Computed values

formula & symmetry & case & theory & remark & result \\
\hline
amorphous Al2O3 sandwiched between two Mo(110) electrodes & - & Al atom (bonded to 3 O at 1.79 to 1.91 Å and 2 Mo at 2.66 to 2.97 Å; 2.3 Å into the amorphous Al2O3 from the electrode's outer plane) in a stack & PBEsol ΔSCF on r²SCAN geometries & atoms' shifts narrowly missed their lab check; one small model of the interface; the stack has a lower, rebuilt form; the shift's zero is unsure by a few tenths of an eV; the frozen core made Al's shifts 12% off in test molecules & EB − ⟨EB⟩ for Al 2p (average taken in amorphous Al2O3, 3–5.5 Å from the metal) -1.49 eV; initial-state Al 2p core-level BE shift (zero at the mean line 3–5.5 Å from the metal in amorphous Al2O3) -0.38 eV; screening contribution to the Al 2p binding energy shift relative to the average at 3–5.5 Å from the metal in amorphous Al2O3 -1.11 eV \\
m-HfO2 & - & (S_O–Al_Hf) defect complex, charge +3, on the O site with 3 Hf at 2.04 to 2.14 Å, atom: Al with 5 O at 1.83 to 2.00 Å, 1 S at 2.30 Å and 2 Hf at 2.76 to 2.83 Å, part of the defect & HSE06 ΔSCF on r²SCAN geometries & such values missed their lab check, which had only other elements & Al 2p BE shift referenced to the aluminum-on-hafnium defect with charge -1 0.19 eV \\
wurtzite AlN & - & (V_N–Be_Al) defect complex, charge 0, atom: Al with 3 N at 1.89 to 1.90 Å, 1.9 Å from the defect & r²SCAN ΔSCF & such values missed their lab check, which had only other elements & binding-energy shift of the Al 2p photoemission peak from its position in the defect-free material 0.03 eV; initial-state contribution to the Al 2p core-level shift relative to the perfect crystal 0.47 eV; core-hole screening component of the aluminum 2p XPS chemical shift vs. the defect-free crystal -0.44 eV \\
Al2O3 film on the Al0.25Ga0.75N(0001) substrate & - & Al atom (bonded to 4 O at 1.75 to 1.78 Å; 2.2 Å from the defect's centre; 4.4 Å into the amorphous Al2O3 from the interface at the Ga face (0001) of Al0.25Ga0.75N) at interstitial H (charge +1; 4.9 Å into the amorphous Al2O3 from the interface at the N face (000-1) of Al0.25Ga0.75N) in a stack & HSE06 ΔSCF & atoms' shifts narrowly missed their lab check; one small model of the interface; the glass has partly ordered; the frozen core made Al's shifts 12% off in test molecules; includes this model's interface dipole & ΔEB(Al 2p) with respect to the mean EB inside the Al0.25Ga0.75N without the defect 1.84 eV \\
Al2O3/As-terminated In0.5Ga0.5As(001) & - & Al atom (bonded to 2 O at 1.70 to 1.85 Å and 2 As at 2.43 to 2.52 Å; 2.1 Å from the defect's centre; 0.9 Å into the amorphous Al2O3 from the interface) at an O vacancy (charge 0; 1.0 Å into the amorphous Al2O3 from the interface) in a stack & HSE06 ΔSCF & atoms' shifts narrowly missed their lab check; one small model of the interface; the alloy is an ordered stand-in; includes a wider rearrangement of the stack; the frozen core made Al's shifts 12% off in test molecules & Al 2p binding energy shift relative to the average inside the defect-free amorphous Al2O3 -1.67 eV \\
beta-Ga2O3 & C2/m & Al on Ga's site next to Zr on Ga's site, charge +1, on the Ga site with 6 O at 1.94 to 2.07 Å, atom: Al with 6 O at 1.86 to 2.03 Å, part of the defect & r²SCAN ΔSCF & such values missed their lab check, which had only other elements & Al 2p BE shift referenced to the aluminum-on-gallium defect with charge 0 0.45 eV; initial-state component of the Al 2p XPS chemical shift, referenced to aluminum substituting for gallium in the 0 charge state 0.46 eV; final-state component of the Al 2p CLS (vs. Al_Ga with q = 0) -0.01 eV \\
Al2O3-covered Si(001) & - & Al atom (bonded to 3 O at 1.73 to 1.84 Å and 1 Al at 2.46 Å; 1.6 Å from the defect's centre; 7.2 Å into the amorphous Al2O3 from the other interface) at an O vacancy (charge 0; 6.7 Å into the amorphous Al2O3 from the interface) in a stack & HSE06 ΔSCF & atoms' shifts narrowly missed their lab check; one small model of the interface; includes a wider rearrangement of the stack; the frozen core made Al's shifts 12% off in test molecules & Al 2p binding energy shift relative to the average inside the defect-free amorphous Al2O3 -1.56 eV \\
sapphire (Al2O3) & - & (O_i–Si_Al) defect complex, charge -3, atom: Al with 6 O at 1.92 to 2.26 Å and 1 Si at 2.40 Å, 2.4 Å from the defect & r²SCAN ΔSCF & such values missed their lab check, which had only other elements & binding-energy shift of the Al 2p photoemission peak from its position in the defect-free material -1.35 eV; initial-state contribution to the Al 2p core-level shift relative to the perfect crystal -0.97 eV; core-hole screening component of the aluminum 2p XPS chemical shift vs. the defect-free crystal -0.38 eV \\